[LDA] Al-doped monoclinic Hf0.5Zr0.5O2 (P21/c) with 6.25% of cation sites doped, charge-compensating O vacancies on 1.56% of O sites and uncompensated O vacancies on a further 3.12%, stress-free, Hf15Zr15Al2O61 SQS supercell, one configuration (remark: not checked against measurements): shortest pseudocubic lattice parameter = 5.045 Å, intermediate axis length of the pseudocubic unit cell = 5.122 Å, longest pseudocubic lattice constant = 5.196 Å
[r2SCAN+rVV10] Ru(0001) at a terrace loading of 4.0 Cl/nm², etch step *RuO + *Cl → RuOCl(g) (the Ru is an adatom, and takes Cl from the terrace), 1.01 nm² surface cell: ZPE(TS) − ZPE(IS) = -0.01 eV
[r2SCAN on r2SCAN+rVV10 geometries] clean Ir(111), adsorbed atomic S, 0.98 nm⁻² coverage: electron work function (EWF) with adsorbate = 5.47 eV
[RPBE on rescaled r2SCAN geometries] rhodium [Fm-3m], point defect Br_i, Br2 partial pressure of 1 bar, provided no compound precipitates (remark: not checked against measurements; the small cell strains the interstitial, raising its energy): log₁₀ solubility of Br (Br/host atomic ratio) at 100 °C = -98.1, log₁₀ solubility of Br (Br/host atomic ratio) at 400 °C = -56.7, log₁₀ solubility of Br (Br/host atomic ratio) at 800 °C = -37.5
[HSE06 on r2SCAN geometries] phosphorus-doped germanium (Fd-3m) with a substitutional dopant concentration of 8.1×10²⁰ cm⁻³ (1.85 at.%), periodically repeated neutral dopants, lattice constants fixed at the undoped r2SCAN values, no SOC, L-point conduction band edge (remark: not checked against measurements): rigid-band Fermi level above the CBM of the pristine host at the same electron density = 0.428 eV, DOS(E_F) of the pristine host under equivalent rigid-band electron doping = 5e+21 per eV per cm³
[r2SCAN on r2SCAN+rVV10 geometries] amorphous SiO2 with 4.1 OH per nm², reacted Zr(NMe2)4 (turned into C8H26N4Zr (with H2 from the slab, on O)), coverage 0.69 per nm² (remark: one small patch, and a learned potential made the glass; the surface is metastable, as it has a lower form; other products may be lower): ΔVL on adsorption with respect to the adsorbate-free substrate = -1.02 eV
[r2SCAN+rVV10 on r2SCAN geometries] clean Si(100)-p(2×2) (buckled dimers) + 0.8 HCl/nm², recoil ejection of SiCl from the surface, T = 0 K, supercell area 1.18 nm², outward normal recoil of the whole SiCl species, with its Si atom 1.94 Å deeper than the topmost atom and 3 Si–Si bonds to the surface (remark: the same calculation in r2SCAN missed its lab check on differences between elements' cohesive energies): unrelaxed removal energy of neutral SiCl (all atoms fixed) = 6.56 eV
[r2SCAN+rVV10//rev-vdW-DF2] NiI_ad → Ni_ad + I_ad on NiAl (110) (Al/Ni termination) (remark: this method puts whole depositions too far uphill): energy change of the surface reaction, each species adsorbed on its own = 0.16 eV
[rev-vdW-DF2 on r2SCAN+rVV10 geometries] Ga (single atom) / pristine free-standing graphene (remark: not checked against measurements): activation energy for penetration of the sheet from the site where it lands = 9.78 eV
[HSE06 on r2SCAN geometries] amorphous In-Ga-Zn-O (In:Ga:Zn = 4:2:3), Ga atom (bonded to 4 O; 2.77 Å from the defect) at interstitial H (charge -1; as H on metal; nearest metals In at 1.8 Å, Zn at 1.8 Å, Ga at 2.8 Å, In at 2.9 Å and Zn at 3.0 Å) (remark: such values missed their lab check; a learned potential made the glass; usually not the lowest form at this charge): NQCC C_Q for Ga-71 = -24.5 MHz
[HSE06 ΔSCF] film of SiO2 on (001) Si0.75Ge0.25 fully strained to Si, Ge atom (bonded to 3 Si at 2.35 to 2.38 Å and 1 Ge at 2.42 Å; 3.8 Å from the defect's centre; 4.7 Å into the Si0.75Ge0.25 from the interface) at a Si vacancy (charge 0; 4.8 Å into the Si0.75Ge0.25 from the interface) in a stack (remark: atoms' shifts narrowly missed their lab check; one small model of the interface; the alloy is an ordered stand-in): Ge 2p CLS vs. the mean BE in the defect-free Si0.75Ge0.25 interior = -0.12 eV
[PBEsol ΔSCF on r2SCAN geometries] 4H-SiC [P63mc], interstitial C next to interstitial N, 4H polytype, charge -1, on the C site with 4 Si at 1.89 Å, atom: N with 1 C at 1.45 Å and 2 Si at 1.65 to 1.71 Å, part of the defect (remark: such values missed their lab check): N 1s core-level shift with respect to N_C in the +1 charge state = -2.59 eV